Calculated properties

Q: What does B2GP-PLYP-D3(BJ)//ωB97X-D3(BJ) give for the SiFBr + F⁺ + 2e⁻ channel in the electron ionization of gas-phase SiF2Br (remark: not checked against measurements)?
A: The minimum energy thermochemically required for the reaction at 0 K is 21.98 eV.

Task: estimate the r2SCAN-D4//ωB97X-D3(BJ) result for the gas-phase dissociative electron attachment e⁻ + Ti(SMe)4 → Ti(SMe)3⁻ (rearranged) + SMe (remark: not checked against measurements).
Answer: minimum energy thermochemically required for the reaction at 0 K 1.92 eV

Q: What does PBE0-D3(BJ)//ωB97X-D3(BJ) give for the gas-phase ion-pair dissociation e⁻ + TaF3(OH) → TaF2(OH)⁺ + F⁻ + e⁻ (remark: not checked against measurements)?
A: The minimum energy thermochemically required for the reaction at 0 K is 9.92 eV.

Q: What does B2GP-PLYP-D3(BJ)//ωB97X-D3(BJ) give for the gas-phase dissociative ionization e⁻ + MnMe(CO)2 → Mn(CO)2⁺ + CH3 + 2 e⁻ (remark: not checked against measurements; spin-contaminated)?
A: The minimum energy thermochemically required for the reaction at 0 K is 8.28 eV.

Task: estimate the r2SCAN-D4//ωB97X-D3(BJ) result for the gas-phase dissociative ionization e⁻ + MoO2Cl2(NMe3) → MoO2Cl2⁺ + NMe3 + 2 e⁻ (remark: not checked against measurements).
Answer: minimum energy thermochemically required for the reaction at 0 K 12.23 eV

Task: estimate the r2SCAN-D4//ωB97X-D3(BJ) result for the gas-phase ion-pair formation e⁻ + Hf(vinyl)4 → Hf(vinyl)3⁺ + C2H3⁻ + e⁻ (remark: not checked against measurements).
Answer: minimum energy thermochemically required for the reaction at 0 K 8.68 eV

Task: estimate the r2SCAN-D4//ωB97X-D3(BJ) result for dissociative electron attachment to gas-phase Re(OH)2 producing Re(OH)⁻ and OH (remark: not checked against measurements; includes a large, rough spin-orbit shift; a ground state's spin is unsure).
Answer: minimum energy thermochemically required for the reaction at 0 K 3.90 eV

Task: estimate the CCSD(T)//ωB97X-D3(BJ) result for dissociative electron attachment to gas-phase GeH2(CF3) producing GeH2⁻ and CF3 (remark: not checked against measurements).
Answer: minimum energy thermochemically required for the reaction at 0 K 1.03 eV

Task: estimate the PBE0-D3(BJ)//ωB97X-D3(BJ) result for the gas-phase dissociative ionization e⁻ + InMe(NHMe) → InMe + NHMe⁺ (rearranged) + 2 e⁻ (remark: not checked against measurements).
Answer: minimum energy thermochemically required for the reaction at 0 K 7.38 eV

Q: What does ωB97M-V//ωB97X-D3(BJ) give for gas-phase negative ion formation via e⁻ + RhI(CO)2 → Rh(CO)2⁻ + I (remark: not checked against measurements)?
A: The minimum energy thermochemically required for the reaction at 0 K is 0.72 eV.

Task: estimate the ωB97M-V//ωB97X-D3(BJ) result for the gas-phase ion-pair dissociation e⁻ + C2F5Br → CF3CFBr⁺ + F⁻ + e⁻ (parent molecule: bromopentafluoroethane) (remark: not checked against measurements).
Answer: minimum energy thermochemically required for the reaction at 0 K 10.39 eV

Task: estimate the ωB97M-V//ωB97X-D3(BJ) result for the gas-phase reaction e + LaCl2(SH) → SH⁺ + LaCl2 + 2e (remark: not checked against measurements).
Answer: minimum energy thermochemically required for the reaction at 0 K 14.44 eV

Q: What does ωB97M-V//ωB97X-D3(BJ) give for the gas-phase DEA channel Ir(CO) + e⁻ → Ir⁻ + CO (remark: not checked against measurements)?
A: The minimum energy thermochemically required for the reaction at 0 K is 1.09 eV.

Task: estimate the CCSD(T)//ωB97X-D3(BJ) result for the gas-phase ion-pair formation e⁻ + PHMe2 → PMe2⁺ + H⁻ + e⁻ (remark: not checked against measurements).
Answer: minimum energy thermochemically required for the reaction at 0 K 10.60 eV

Task: estimate the ωB97M-V//ωB97X-D3(BJ) result for the gas-phase dissociative ionization e⁻ + MoO2Cl(OtBu) → MoO2(OtBu) + Cl⁺ + 2 e⁻ (remark: not checked against measurements).
Answer: minimum energy thermochemically required for the reaction at 0 K 17.22 eV

Task: estimate the PBE0-D3(BJ)//ωB97X-D3(BJ) result for gas-phase negative ion formation via e⁻ + AlHFCl → AlHCl⁻ + F (remark: not checked against measurements).
Answer: minimum energy thermochemically required for the reaction at 0 K 4.96 eV

Q: What does B2GP-PLYP-D3(BJ)//ωB97X-D3(BJ) give for the gas-phase dissociative ionization e⁻ + TaCl3(NEtMe) → TaCl3⁺ + NEtMe + 2 e⁻ (remark: not checked against measurements)?
A: The minimum energy thermochemically required for the reaction at 0 K is 11.50 eV.

Task: estimate the PBE0-D3(BJ)//ωB97X-D3(BJ) result for gas-phase negative ion formation via e⁻ + C3F6 → CF2CFCF2⁻ + F (parent molecule: hexafluoropropene) (remark: not checked against measurements).
Answer: minimum energy thermochemically required for the reaction at 0 K 3.64 eV

Q: What does PBE0-D3(BJ)//ωB97X-D3(BJ) give for the gas-phase dissociative ionization e⁻ + AlMe3(SMe2) → AlMe3⁺ + Me2S + 2 e⁻ (remark: not checked against measurements)?
A: The minimum energy thermochemically required for the reaction at 0 K is 9.52 eV.

Q: What does B2GP-PLYP-D3(BJ)//ωB97X-D3(BJ) give for the gas-phase dissociative ionization e⁻ + TiCl2(NEtMe) → TiCl(NEtMe) + Cl⁺ + 2 e⁻ (remark: not checked against measurements)?
A: The minimum energy thermochemically required for the reaction at 0 K is 17.82 eV.

Q: What does ωB97M-V//ωB97X-D3(BJ) give for the gas-phase dissociative ionization e⁻ + GeCl3(dmae) → GeCl2(dmae)⁺ + Cl + 2 e⁻ (dmae: 2-dimethylaminoethoxo) (remark: not checked against measurements)?
A: The minimum energy thermochemically required for the reaction at 0 K is 9.42 eV.

Q: What does ωB97M-V//ωB97X-D3(BJ) give for the gas-phase dissociative ionization e⁻ + SiCl3(dmp) → SiCl3⁺ + dmp + 2 e⁻ (dmp: 3-dimethylaminopropyl) (remark: not checked against measurements)?
A: The minimum energy thermochemically required for the reaction at 0 K is 11.79 eV.

Task: estimate the PBE0-D3(BJ)//ωB97X-D3(BJ) result for H-atom loss on electron ionization of gaseous PH2F (products: PHF⁺ + H + 2 e⁻) (remark: not checked against measurements).
Answer: minimum energy thermochemically required for the reaction at 0 K 12.70 eV

Task: estimate the ωB97M-V//ωB97X-D3(BJ) result for the electron-attachment-induced cleavage of vapor-phase PbI3 into neutral PbI2 and the atomic iodine anion (remark: not checked against measurements).
Answer: minimum energy thermochemically required for the reaction at 0 K -2.42 eV

Task: estimate the ωB97M-V//ωB97X-D3(BJ) result for the gas-phase ion-pair formation e⁻ + B(CH2SiMe3)Cl2 → B(CH2SiMe3)Cl⁺ + Cl⁻ + e⁻ (remark: not checked against measurements).
Answer: minimum energy thermochemically required for the reaction at 0 K 7.64 eV

Task: estimate the PBE0-D3(BJ)//ωB97X-D3(BJ) result for H-atom loss on electron ionization of gaseous SnH3I (products: SnH2I⁺ + H + 2 e⁻) (remark: not checked against measurements).
Answer: minimum energy thermochemically required for the reaction at 0 K 10.52 eV

Q: What does PBE0-D3(BJ)//ωB97X-D3(BJ) give for the gas-phase dissociative ionization e⁻ + ZrCl3(OSiMe3) → ZrCl2(OSiMe3) + Cl⁺ + 2 e⁻ (remark: not checked against measurements)?
A: The minimum energy thermochemically required for the reaction at 0 K is 17.97 eV.

Q: What does B2GP-PLYP-D3(BJ)//ωB97X-D3(BJ) give for the neutral Cl loss channel in DEA to gaseous CuCl(CO) leaving Cu(CO)⁻ as a loosely bound complex (remark: not checked against measurements; a ground state's spin is unsure)?
A: The minimum energy thermochemically required for the reaction at 0 K is 4.44 eV.

Task: estimate the r2SCAN-D4//ωB97X-D3(BJ) result for the gas-phase dissociative ionization e⁻ + GaH(NMe2)2 → Ga(NMe2)2⁺ + H + 2 e⁻ (remark: not checked against measurements).
Answer: minimum energy thermochemically required for the reaction at 0 K 9.66 eV

Task: estimate the ωB97M-V//ωB97X-D3(BJ) result for the gas-phase dissociative electron attachment e⁻ + AlMe2 → AlMe + CH3⁻ (remark: not checked against measurements).
Answer: minimum energy thermochemically required for the reaction at 0 K 1.72 eV

Q: What does r2SCAN-D4//ωB97X-D3(BJ) give for the gas-phase ion-pair dissociation e⁻ + SeI4 → SeI3⁺ + I⁻ + e⁻ (remark: not checked against measurements)?
A: The minimum energy thermochemically required for the reaction at 0 K is 5.35 eV.

Q: What does PBE0-D3(BJ)//ωB97X-D3(BJ) give for the gas-phase dissociative electron attachment e⁻ + Ta(NtBu)(NMe2)3 → Ta(NtBu)(NMe2)2 + NMe2⁻ (remark: not checked against measurements)?
A: The minimum energy thermochemically required for the reaction at 0 K is 3.47 eV.